DFT (LDA) run on TiMoTaC3 (C2) finished: DOS within ~0.4 eV of EF = 0.401 states/eV per atom
MACE-MPA-0+D3(BJ) (machine-learned potential) run on Bi4P2Se3 (P-3m1) (remark: without LO-TO splitting) finished: highest Γ-point phonon frequency = 232 cm^-1
vdW-DF-C09 run on GaAl3Pd2Sc3 (P-6) finished: atomic volume = 17.5 Å3/atom
mTASK run on Na2CdBr4 (Cmmm), -2.25% uniaxial strain along [001], other dimensions held finished: CBM effective mass = 0.70 m0
DFT-HSE06 run on Ir2Ru4Zr3Hf3 (P4/mmm) finished: formation energy = -0.94 eV/atom
MACE-MPA-0 (machine-learned potential) run on AlIr2Ca2 (Immm), -0.75% uniaxial strain along [001] finished: atomic volume = 20.6 Å3/atom
vdW-DF run on Ni7Pd2Fe2Mn (Pmm2), +3% biaxial strain in the (001) plane, other dimensions held finished: calculated E_gap = 0.00 eV
EAM (force field) run on Mo5Ta2 (R-3m) (remark: without LO-TO splitting) finished: highest Γ-point phonon frequency = 242 cm^-1
DFT-HSE06 run on PbSrInSbO6 (F-43m), on the lattice of PbSrBiSbO6 (remark: doubtful) finished: mh* (harmonic average over directions) = 1.350 m0
DFT-PBEsol run on NbTi (Pmm2) finished: DOS within ~0.2 eV of EF = 1.791 states/eV per atom
r²SCAN+D3(BJ) run on Cu2YP2Te2O4 (I4/mmm) finished: formation energy = -1.22 eV/atom
DFT-PBEsol run on Cd2Zn2S3Se (Pmm2) finished: formation energy = -0.67 eV/atom
r²SCANh run on BiMgKI6 (P312), +1% biaxial strain in the (0001) plane finished: calculated direct band gap = 3.727 eV
DFT-PBEsol run on GaY3Mg2 (P-3m1) finished: DOS within ~0.2 eV of EF = 0.976 states/eV per atom, shear modulus (VRH average) = 30.02 GPa, E_VRH = 75.57 GPa, elastic stiffness coefficient c11 = 108.3 GPa, elastic stiffness coefficient c12 = 32.62 GPa, elastic stiffness coefficient c13 = 17.95 GPa
DFT (LDA) run on CuO (C2/m) finished: DOS within ~0.2 eV of EF = 0.494 states/eV per atom, Fermi velocity averaged over the Fermi surface = 2.653 10⁵ m/s
SevenNet-0 (machine-learned potential) run on Pb2RhHf6 (P-62m) finished: elastic stiffness coefficient c44 = 33.54 GPa, Poisson's ratio (Voigt–Reuss–Hill average) = 0.409, polycrystalline longitudinal sound velocity = 3.154 km/s, polycrystalline transverse sound velocity = 1.236 km/s, Debye temperature ΘD from the average sound velocity = 149.5 K
DFT-PBEsol run on NbMoPtAl5 (Pmm2) finished: Debye temperature ΘD from the average sound velocity = 475.3 K
DFT-r2SCAN run on chalcopyrite zinc germanium diphosphide, +3% uniaxial strain along [110], other dimensions held finished: calculated direct band gap = 1.452 eV [measured: unstrained ZnGeP2 (chalcopyrite, I-42d): smallest direct gap 2.37 eV (300 K, A transition, pseudodirect material)]
DFT-PBEsol run on Zn2SeTe (R3m), R3m order with 38% unlike pairs finished: atomic volume = 25.1 Å3/atom
DFT-PBEsol run on SnCd2Cu4SiS2Se6 (Cm), +1% uniaxial strain along [001] finished: atomic volume = 22.2 Å3/atom
TASK run on Co5FeMn6 (Immm) finished: DOS within ~0.4 eV of EF = 1.061 states/eV per atom, spin polarisation near the Fermi level = -32.88 %, highest spin moment of any atom = 3.365 μ_B
rev-vdW-DF2 run on P3S3O2 (I4/mmm) finished: formation energy = -0.30 eV/atom
DFT-PBEsol run on ZnMgS2 (P-4m2) finished: low-frequency dielectric constant = 7.8
DFT-PBEsol run on Al3Cu2Gd (P6/mmm) finished: net magnetization = 1.17 Bohr magnetons per atom